Computed values

Within HSEsol, Na2MgMn2P2F2 (space group I4/mmm) is found to have a magnetic moment of 0.00 μB/atom.